Simulation summary

PET-OMat-S (machine-learned potential) predicts that ordered Ta$_{0.5}$Nb$_{0.5}$N (Cmc2$_{1}$) has a bulk modulus K of 332 GPa. r²SCAN+rVV10 gives ordered Ge$_{0.5}$Si$_{0.5}$O$_{2}$ (Cmmm) a theoretical widest gap in the density of states around E$_{F}$ of 4.112 eV and a theoretical energy of the lowest unoccupied state relative to the highest occupied state of 4.112 eV. PBE gives a C3 Hf1 Nb1 Ta1(110) slab (I4mm) (film thickness 4.5 Å) a DOS within ~0.2 eV of E$_{F}$ of 0.394 states/eV per atom. rev-vdW-DF2 predicts that a freestanding sheet of Ge1 Sb2 Se4 (R3m) (number of layers: 1) has an energy of cleavage of 0.39 J m-2. r2SCAN predicts that P substituting for S (next to 1 Mg and 3 Zn) in Mg2CdZnS4 (R3m) (1 in 16) (remark: doubtful) has a net spin magnetic moment per cell of 1.001 Bohr magnetons and a highest spin moment of any atom of 0.310 Bohr magnetons. TPSS gives Ba substituting for K in K2CaC2O6 (R-3m) (1 in 8) (remark: doubtful: it includes the strain energy of another functional's geometry) a substitution energy of 0.98 eV. HSE06@PBE gives the (001) surface of InI (Cmcm) (7.0 Å film) an ionization energy of 5.69 eV. LDA gives a Cr1 Ge1 Te2(001) slab (Pnnm) (film thickness 4.0 Å) a DOS within ~0.2 eV of E$_{F}$ of 0.318 states/eV per atom, a near-E$_{F}$ spin polarization of 99.43 % and a highest spin moment of any atom of 3.760 Bohr magnetons. PET-OMat-S (machine-learned potential) predicts that a C14 Be$_{2}$Fe(10-10) slab (P6$_{3}$/mmc) (film thickness 10.8 Å) has a surface energy of 2.93 J m-2. PBEsol predicts that a C2 Nb1 Si1(11-20) slab (P6$_{3}$mc) (film thickness 6.4 Å) has a surface energy of 1.66 J m-2. PBE0 predicts that Ni3 Pd3 Rb4 S8 (C2) has a theoretical widest gap in the density of states around E$_{F}$ of 2.944 eV and a theoretical energy of the lowest unoccupied state relative to the highest occupied state of 2.944 eV. r2SCAN predicts that V$_{As}^{×}$ (site 2 of 2) in As4 Cu6 Hg3 S12 (R3) (25-atom supercell, referenced to the pure elements) (remark: doubtful: it includes the strain energy of another functional's geometry) has an E$_{f}$ of 1.70 eV. r2SCAN gives Ge2 Si2 Ta1 Ti1 (F222) a DOS within ~0.4 eV of E$_{F}$ of 0.285 states/eV per atom. PBEsol+D3(BJ) predicts that a chalcopyrite AgGaSe$_{2}$(110) slab (film thickness 4.3 Å) has an ionization energy of 6.04 eV. r2SCAN gives a Cu1 Li2 O2(010) slab (Immm) (film thickness 3.7 Å) an E$_{vac}$ − E$_{CBM}$ of 2.40 eV. PBE gives W$_{Nb}$ in Nb1 Sb2 (C2/m) (W doping level: 16.7%) a DOS within ~0.4 eV of E$_{F}$ of 0.314 states/eV per atom.